Sn solute at the fcc Ir Σ5 (001) twist boundary, 1.35 solute atoms per nm² by RPBE (remark: the same calculation in r2SCAN missed its lab check) → segregation energy from its most stable site in bulk Ir (negative if bound) (most stable site) -0.86 eV